Computed values

Q: What does r²SCAN give for a substitutionally disordered alloy of Zr5Si2.25Pt0.75 in No. 193?
A: The E_form is -0.84 eV/atom.

Task: estimate the r²SCAN result for orthorhombic Ti5C4N in No. 71.
Answer: E_form -1.20 eV/atom

Task: estimate the r2SCAN+rVV10 result for orthorhombic C12H9InO6 in No. 26.
Answer: E_form -0.54 eV/atom

Q: What does r²SCAN give for a substitutionally disordered alloy of FexTa1−xB (x = 0.233) in No. 63?
A: The E_form is -0.64 eV/atom.

When Ti5O9 (P-1) is measured, the formation enthalpy is -4319.5 kJ/mol (298 K).
Task: estimate the r2SCAN+U result for Ti5O9 in P1.
Answer: E_form -3.24 eV/atom

Q: What does r²SCAN give for monoclinic Zr8CN2 in No. 12?
A: The E_form is -0.88 eV/atom.

Task: estimate the r²SCAN result for Ti3O3N2 in Cmcm.
Answer: E_form -2.60 eV/atom

Task: estimate the r2SCAN+U result for monoclinic Cu2NiSiO5 in No. 12.
Answer: E_form -1.65 eV/atom

Q: What does r²SCAN give for a random alloy of RuAl0.733Hf0.267 in Pm-3m?
A: The E_form is -0.76 eV/atom.

Task: estimate the r²SCAN result for a substitutionally disordered alloy of LaxNd1−xAlO3 (x = 0.762) in No. 221.
Answer: E_form -3.60 eV/atom

Task: estimate the r²SCAN result for a random alloy of Ni0.254Pd0.746 in Fm-3m.
Answer: E_form 0.01 eV/atom

Task: estimate the r2SCAN+rVV10 result for monoclinic AgAuBr2Cl2 in No. 15.
Answer: E_form -0.43 eV/atom

Task: estimate the r²SCAN result for cubic Li2Mg2P3O9N in No. 198.
Answer: E_form -2.52 eV/atom

Q: What does r2SCAN+rVV10 give for Ca3Pt in Cmcm?
A: The E_form is -0.60 eV/atom.

Q: What does r²SCAN give for a random alloy of TaIr0.75Co2.25 in Pm-3m?
A: The E_form is -0.23 eV/atom.

Task: estimate the r²SCAN result for a substitutionally disordered alloy of InxMn1−xN (x = 0.875) in No. 186.
Answer: E_form -0.09 eV/atom

Q: What does r²SCAN give for monoclinic TlAlGeS3 in No. 11?
A: The E_form is -0.75 eV/atom.

Task: estimate the r²SCAN result for K5Na3Mo4O16 in P1.
Answer: E_form -2.26 eV/atom

Task: estimate the r²SCAN result for a substitutionally disordered alloy of LuxSc1−xVO4 (x = 0.5) in No. 141.
Answer: E_form -3.19 eV/atom

Task: estimate the r²SCAN result for a substitutionally disordered alloy of LaxY1−xNbO4 (x = 0.5) in No. 15.
Answer: E_form -3.43 eV/atom

Q: What does r2SCAN+U give for a substitutionally disordered alloy of NiWxMo1−xO4 (x = 0.5) in No. 13?
A: The E_form is -1.84 eV/atom.

Task: estimate the r²SCAN result for a substitutionally disordered alloy of TixCr1−xRh3 (x = 0.5) in No. 221.
Answer: E_form -0.40 eV/atom

Q: What does r²SCAN give for orthorhombic TiTaO4 in No. 65?
A: The E_form is -3.12 eV/atom.

Task: estimate the r²SCAN result for a substitutionally disordered alloy of ZnxMg1−xGeAs2 (x = 0.5) in No. 122.
Answer: E_form -0.29 eV/atom